{"formula": "an extra Co atom in amorphous Ge2As3Se5", "case": "charge +1, mean over cells", "xc": "DFT (r2SCAN)", "remark": "a learned potential made the glass; the guest binds to a flaw of the glass in some cells", "Bader charge of Co (at the start of migration) [e]": 0.54, "net spin moment (at the start of migration) [μB]": 2, "distance from Co to its nearest atom (at the start of migration) [Å]": 2.38, "strain energy of the glass (at the start of migration) [eV]": 0.39}
{"formula": "monoclinic HfO2(-111) hydroxylated to 2.3 bridged and 2.3 terminal OH groups/nm²", "case": "Co atom (in C2CoNO3; bonded to N and 2 C, and to O of the surface) of the adsorbed product of the step Co(CO)3(NO) → Co(CO)2(NO)* + CO, θ = 0.76 nm⁻²", "xc": "r2SCAN on r2SCAN+rVV10 geometries", "remark": "the product may have lower forms", "Bader charge of Co (ground state) [e]": 0.71}
{"formula": "bare Co(0001)", "case": "surface Co atom (bonded to 9 Co, and to Al of the adsorbate; level with the adsorbate-free surface's top heavy atom; one of 3 alike) beside reacted AlHMe2 (split into CH3Al (on Co), H (on Co) and CH3 (on Co)), coverage 1.19 per nm²", "xc": "r2SCAN on r2SCAN+rVV10 geometries", "remark": "other products may be lower", "Bader charge of Co (ground state) [e]": -0.41, "Bader charge of Co (with the core hole, counting its charge) [e]": -0.40, "local spin moment of Co (ground state) [μB]": 1.69, "local spin moment of Co (with the core hole) [μB]": 0.39}
{"formula": "interstitial Co in amorphous Zr2Al2O7", "case": "charge state q = 0, arithmetic mean over cells", "xc": "DFT (r2SCAN)", "remark": "a learned potential made the glass; charge or spin leaves the guest in some cells", "Bader charge of Co (at the start of migration) [e]": 0.66, "net spin moment (at the start of migration) [μB]": 2, "distance from Co to its nearest atom (at the start of migration) [Å]": 1.96, "strain energy of the glass (at the start of migration) [eV]": 1.32}
{"formula": "interstitial Co in amorphous Si4O5N2", "case": "in the -1 charge state, mean over the most stable site of each cell", "xc": "DFT (r2SCAN)", "remark": "a learned potential made the glass", "Bader charge of Co [e]": 0.35, "net spin moment [μB]": 2}
{"formula": "pristine CoSi2(111) terminated by a complete Si–Co–Si triple layer", "case": "surface Co atom (bonded to 6 Si, and to O and W of the adsorbate; 0.5 Å below the adsorbate-free surface's top heavy atom) beside reacted WOCl4 (split into Cl2OW (on Co and Si), Cl (on Si) and Cl (on Co and Si)), θ = 0.91 nm⁻²", "xc": "r2SCAN on r2SCAN+rVV10 geometries", "remark": "other products may be lower", "Bader charge of Co (ground state) [e]": -0.47, "Bader charge of Co (with the core hole, counting its charge) [e]": -0.31}
{"formula": "amorphous SiO2 with one OH group to six Si, containing one interstitial Co atom", "case": "charge state q = 0, arithmetic mean over cells", "xc": "DFT (r2SCAN)", "remark": "the glass is a bond-switching model; a saddle is unconfirmed", "Bader charge of Co (at the transition state of migration) [e]": 1.08, "net spin moment (at the transition state of migration) [μB]": 3, "distance from Co to its nearest atom (at the transition state of migration) [Å]": 1.53, "strain energy of the glass (at the transition state of migration) [eV]": 7.05}
{"formula": "interstitial Co in amorphous Sc2O3", "case": "charge state q = 0, arithmetic mean over cells", "xc": "DFT (r2SCAN)", "remark": "a learned potential made the glass", "Bader charge of Co (at the transition state of migration) [e]": 0.38, "net spin moment (at the transition state of migration) [μB]": 1, "distance from Co to its nearest atom (at the transition state of migration) [Å]": 1.90, "strain energy of the glass (at the transition state of migration) [eV]": 1.16}
{"formula": "monoclinic ZrO2(-111) hydroxylated to 4.5 bridged OH groups/nm²", "case": "Co atom (bonded to 7 C) of intact adsorbed CoCp(CO)2, θ = 0.75 nm⁻²", "xc": "r2SCAN on r2SCAN+rVV10 geometries", "Bader charge of Co (ground state) [e]": 0.57, "Bader charge of Co (with the core hole, counting its charge) [e]": 0.47, "adsorbate's gain of Bader electrons with the core hole (which overstates the charge transfer)": 0.12}
{"formula": "clean Ir(111) surface", "case": "Co atom (in C11H10Co2O5; bonded to 5 C and Co) of the adsorbed product of the step CCTBA → CO* + C11H10Co2O5* (CCTBA dissociates at its Co-C bond), θ = 0.98 nm⁻²", "xc": "r2SCAN on r2SCAN+rVV10 geometries", "remark": "the product may have lower forms", "Bader charge of Co (ground state) [e]": 0.57}
{"formula": "bare cubic TaN(100), distorted", "case": "Co atom (bonded to 4 C, and to N and 2 Ta of the surface) of intact adsorbed CoCp2, coverage 0.65 per nm²", "xc": "r2SCAN on r2SCAN+rVV10 geometries", "remark": "the thin slab distorts; the surface is metastable, as it has a lower form; partly dissociated, with a bond stretched by over 18%", "Bader charge of Co (ground state) [e]": 0.24, "Bader charge of Co (with the core hole, counting its charge) [e]": 0.18, "adsorbate's gain of Bader electrons with the core hole (which overstates the charge transfer)": 0.95}
{"formula": "clean (10-10)-oriented AlN surface", "case": "Co atom (in C12H10Co2O6; bonded to 5 C, and to Al of the surface) of reacted dicobalt hexacarbonyl tert-butylacetylene (rearranged), θ = 0.59 nm⁻²", "xc": "r2SCAN on r2SCAN+rVV10 geometries", "remark": "other products may be lower", "Bader charge of Co (ground state) [e]": 0.22}